[r²SCAN] tetragonal Y2CoZnC (P4/mmm): C11 = 210 GPa, C12 = 31.1 GPa, C13 = 36.0 GPa, C33 = 277 GPa, C44 = 49.5 GPa, C66 = 31.2 GPa
[r²SCAN] tetragonal HfAg (P4/nmm): C11 = 173 GPa, C12 = 104 GPa, C13 = 107 GPa, C33 = 160 GPa, C44 = 74.9 GPa, C66 = 85.6 GPa
[r²SCAN] FeIr4ZnGa2 (P4/mmm): C11 = 405 GPa, C12 = 156 GPa, C13 = 192 GPa, C33 = 365 GPa, C44 = 127 GPa, C66 = 83.0 GPa
[r²SCAN] tetragonal Mg2CrRh9 (P4/mmm): C11 = 287 GPa, C12 = 170 GPa, C13 = 170 GPa, C33 = 279 GPa, C44 = 129 GPa, C66 = 142 GPa
[r²SCAN] monoclinic La6Cu2Sn7 (C2/m): C11 = 88.1 GPa, C12 = 41.4 GPa, C13 = 46.0 GPa, C22 = 90.2 GPa, C23 = 53.9 GPa, C33 = 101 GPa
[r²SCAN] hexagonal Mg4PdPtGe2 (P-6m2): C11 = 190 GPa, C12 = 98.7 GPa, C13 = 31.1 GPa, C33 = 147 GPa, C44 = 46.1 GPa
[r²SCAN+rVV10] Ba2HfSe2S2 (I4/mmm): C11 = 131 GPa, C12 = 32.1 GPa, C13 = 27.0 GPa, C33 = 108 GPa, C44 = 20.8 GPa, C66 = 34.2 GPa
[r²SCAN] tetragonal Mg4RhCu (P4/mmm): C11 = 130 GPa, C12 = 51.8 GPa, C13 = 47.1 GPa, C33 = 74.6 GPa, C44 = 64.6 GPa, C66 = 61.1 GPa